hybrid DFT (HSE06) run on monoclinic HfO2, interstitial Fe atom, charge +3, spin 3/2, about Ci symmetry, nucleus: Fe with 4 O at 1.81 to 1.85 Å and 2 Hf at 2.58 to 2.59 Å, part of the defect and with the most spin finished: net spin on the atom (in its Voronoi cell) = 2.795 electrons, net s spin on the atom (in its PAW sphere) = 0.037 electrons, net p spin on the atom (in its PAW sphere) = 0.023 electrons, net d spin on the atom (in its PAW sphere) = 2.712 electrons
DD-PBE0 on HSE06 geometries run on Si, interstitial Ti atom, charge +1, spin 3/2, about Td symmetry, nucleus: Si with 4 Si at 2.33 to 2.42 Å and 1 Ti at 2.47 Å, 2.47 Å from the atom with the most spin, mean of 4 alike finished: net spin on the atom (in its Voronoi cell) = 0.058 electrons
PBEsol on HSE06 geometries run on beta-Si3N4 [P63/m], interstitial C, charge +1, spin 1/2, about C1 symmetry, nucleus: Si with 3 N at 1.71 to 1.74 Å and 1 C at 1.82 Å, 1.82 Å from the atom with the most spin finished: net spin on the atom (in its Voronoi cell) = 0.014 electrons
r2SCAN on HSE06 geometries run on 3C-SiC [F-43m, No. 216], O dopant on a C site complexed with a Si vacancy defect, 3C polytype, charge 0, spin 1, about C3v symmetry, nucleus: C with 4 Si at 1.88 to 1.91 Å, 2.98 Å from the atom with the most spin, mean of 3 alike finished: net spin on the atom (in its Voronoi cell) = 0.026 electrons
PBEsol on HSE06 geometries run on alpha-quartz SiO2, native O interstitial complexed with a native O interstitial, charge 0, spin 1, about C1 symmetry, nucleus: Si with 4 O at 1.60 to 1.62 Å, 2.82 Å from the atom with the most spin finished: net spin on the atom (in its Voronoi cell) = 0.001 electrons
r2SCAN on HSE06 geometries run on zinc-blende SiGe [F-43m], P on Ge's site next to a vacancy of Si, an ordered alloy, charge -1, spin 1, about C3v symmetry, nucleus: Ge with 4 Si at 2.40 to 2.42 Å, 4.12 Å from the atom with the most spin, mean of 6 alike (remark: the ground state is unsure) finished: net spin on the atom (in its Voronoi cell) = 0.031 electrons